First-principles data

| Compound | Space group | Case | Method | Result |
|---|---|---|---|---|
| InAs | F-43m | Bi_As at the (111) CTB, ortho-twin, in the 0 charge state | r²SCAN | Bader charge of Bi at the site nearest the fault plane -0.50 e; nearest-neighbour distance of Bi at the site closest to the fault plane 2.834 Å; Q<sub>Bader</sub>(Bi), far from the fault -0.50 e; Bi nearest-neighbour distance far from the fault plane 2.834 Å; relaxation volume at a bulk-like site far from the fault plane 17.4 Å3 |
| single Bi atom on freestanding pristine monolayer 1T-PtSe<sub>2</sub> | - | where the atom settles on the sheet | r2SCAN+rVV10 | q<sub>Bader</sub>(Bi) 0.70 e; site-projected moment of Bi (Hirshfeld scheme) 0.45 μB; net spin moment 1 μB; nearest-neighbor Bi–Se distance 2.63 Å; nearest-neighbor Bi–Pt distance 2.71 Å |
| Nb | Im-3m | Bi on Nb's site at the top of the slip by 1/2[1-11] on (110) | r²SCAN | Bader charge of Bi at the site nearest the fault plane -0.92 e; nearest-neighbour distance of Bi at the site closest to the fault plane 2.917 Å; Q<sub>Bader</sub>(Bi), far from the fault -0.92 e; Bi nearest-neighbour distance far from the fault plane 2.971 Å; relaxation volume at a bulk-like site far from the fault plane 6.2 Å3 |
| GaN | F-43m | Bi_N at the (111) intrinsic stacking fault, q = 0 | r²SCAN | Bader charge of Bi at the site nearest the fault plane -0.76 e; nearest-neighbour distance of Bi at the site closest to the fault plane 2.408 Å; Q<sub>Bader</sub>(Bi), far from the fault -0.72 e; Bi nearest-neighbour distance far from the fault plane 2.403 Å; relaxation volume at a bulk-like site far from the fault plane 26.7 Å3 |